Calculated properties

Formula  Space group  System  Theory  Peak drift velocity vp of electrons [10⁷ cm/s]  Applied field needed to bring electrons to 90% of their highest drift velocity [kV/cm]  Electron vd (300 kV/cm) [10⁷ cm/s]  Average carrier energy for electrons under a 300 kV/cm applied field [eV]  Electron ⟨v⟩ over the first 50 nm travelled at F = 300 kV/cm [10⁷ cm/s]  Longitudinal electron mobility (∥ E, Monte Carlo) [cm² V⁻¹ s⁻¹]
PbSn3O8  P2/m  bands: hse06, direction: fastest, kelvin: 300, field: 300, length: 50  ensemble Monte Carlo (on r²SCAN's valleys corrected by HSE06)  2.82  180  2.76  0.767  3.12  440